r2SCAN predicts that AgBiW2O8 in No. 12 has an energy above hull (E_hull) of 0.0 meV/atom, a cohesive energy Ec of 5.54 eV/atom, a mass per unit volume of 8.39 g/cc and an E_form (SOC) of -1.827 eV/atom.
r2SCAN predicts that Ca2LaTaO6 in Pc has an energy above hull (E_hull) of 0.0 meV/atom, a cohesive energy Ec of 6.76 eV/atom, a mass per unit volume of 6.04 g/cc and an E_form (SOC) of -3.446 eV/atom.